Q: What does PBEsol give for orthorhombic zinc metasilicate (space group Amm2, No. 38)?
A: The lowest optical phonon at the zone centre (negative if imaginary) is 74.81 cm⁻¹, the mean electronic relative permittivity is 2.903 and the long-wavelength refractive index (mean over directions) is 1.704.
Measurements on ZnSiO3 (amorphous) find a refractive index of 1.65 (at 589 nm).

Q: What does MACE-MPA-0 (machine-learned potential) give for tetragonal Al2RuCu2 (space group I4/mmm, No. 139)?
A: The lowest optical phonon at the zone centre (negative if imaginary) is 123.5 cm⁻¹.

Q: What does PBEsol give for Sr2YInTe4 (space group P2/m)?
A: The lowest optical phonon at the zone centre (negative if imaginary) is 41.04 cm⁻¹.

Q: What does rVV10 give for triclinic C6H17SbN2O5 (space group P-1, No. 2)?
A: The lowest optical phonon at the zone centre (negative if imaginary) is 33.97 cm⁻¹.

Task: estimate the PBEsol result for trigonal Mg3Zn5S6Te2 (space group P3m1, No. 156).
Answer: lowest optical phonon at the zone centre (negative if imaginary) 21.13 cm⁻¹

Task: estimate the rVV10 result for triclinic C2H7N3O2 (space group P-1, No. 2) (under 3 GPa pressure).
Answer: lowest optical phonon at the zone centre (negative if imaginary) 84.59 cm⁻¹

Q: What does PET-OMat-S (machine-learned potential) give for orthorhombic CaGaSn4 (space group Immm, No. 71)?
A: The lowest optical phonon at the zone centre (negative if imaginary) is 27.97 cm⁻¹.

Q: What does SevenNet-l3i5 (machine-learned potential) give for tetragonal LaIr2Zn2 (space group I4/mmm, No. 139)?
A: The lowest optical phonon at the zone centre (negative if imaginary) is -34.06 cm⁻¹.

Q: What does PET-OMat-S (machine-learned potential) give for rhombohedral PdHg2Zn2 (space group R-3m, No. 166)?
A: The lowest optical phonon at the zone centre (negative if imaginary) is 57.72 cm⁻¹.

Q: What does PET-OMat-S (machine-learned potential) give for tetragonal Sr2Ni3Sb4 (space group P-4m2, No. 115)?
A: The lowest optical phonon at the zone centre (negative if imaginary) is -36.57 cm⁻¹.

Q: What does SevenNet-0 (machine-learned potential) give for PdTa2O6 (space group P-421m)?
A: The lowest optical phonon at the zone centre (negative if imaginary) is 25.59 cm⁻¹.

Task: estimate the r2SCAN result for orthorhombic InGa3Al2N6 (space group C222, No. 21) (ε_biax = -3% in the (001) plane, all other strains zero).
Answer: lowest optical phonon at the zone centre (negative if imaginary) 151.1 cm⁻¹, mean electronic relative permittivity 5.095 and long-wavelength refractive index (mean over directions) 2.257

Task: estimate the rVV10 result for C14H14N4S4 (space group P-1).
Answer: lowest optical phonon at the zone centre (negative if imaginary) 56.74 cm⁻¹

Q: What does r2SCAN+D3(BJ) give for triclinic C18H14O2S2 (space group P-1, No. 2)?
A: The lowest optical phonon at the zone centre (negative if imaginary) is 52.28 cm⁻¹.

Q: What does MACE-MPA-0 (machine-learned potential) give for monoclinic MgZrFeGe2 (space group C2/m, No. 12)?
A: The lowest optical phonon at the zone centre (negative if imaginary) is 74.71 cm⁻¹.

Q: What does PBEsol give for rhombohedral potassium oxide (space group R-3m, No. 166)?
A: The lowest optical phonon at the zone centre (negative if imaginary) is 59.05 cm⁻¹.

Task: estimate the rVV10 result for triclinic C18H10F3NO6S4 (space group P-1, No. 2) (under 3 GPa pressure).
Answer: lowest optical phonon at the zone centre (negative if imaginary) 32.13 cm⁻¹

Q: What does PBEsol give for orthorhombic BaPbHf2O6 (space group Pmm2, No. 25) (sheared by +4.5% between the [001] and [010] axes)?
A: The lowest optical phonon at the zone centre (negative if imaginary) is 38.80 cm⁻¹, the mean electronic relative permittivity is 5.330 and the long-wavelength refractive index (mean over directions) is 2.309.

Q: What does MACE-MPA-0 (machine-learned potential) give for orthorhombic Tl2Cu3Se4 (space group Fmmm, No. 69) (remark: doubtful: it relaxed to a cell whose proportions differ from the given one's by over 8%)?
A: The lowest optical phonon at the zone centre (negative if imaginary) is 16.12 cm⁻¹.

Task: estimate the SevenNet-l3i5 (machine-learned potential) result for monoclinic barium indate (space group P2_1/c, No. 14).
Answer: lowest optical phonon at the zone centre (negative if imaginary) -105.1 cm⁻¹

Q: What does r2SCAN+D3(BJ) give for Ga2TeSe (space group P63mc) (+0.8% biaxial strain in the (0001) plane)?
A: The lowest optical phonon at the zone centre (negative if imaginary) is 21.05 cm⁻¹.

Q: What does PBEsol give for orthorhombic MgPbSeTe (space group Pmm2, No. 25)?
A: The lowest optical phonon at the zone centre (negative if imaginary) is 47.03 cm⁻¹.

Q: What does PBEsol give for Ti3Fe2Pt (space group P4/mmm)?
A: The lowest optical phonon at the zone centre (negative if imaginary) is 66.89 cm⁻¹.

Q: What does PBEsol give for hexagonal Co4RhNi (space group P-6m2, No. 187)?
A: The lowest optical phonon at the zone centre (negative if imaginary) is 81.56 cm⁻¹.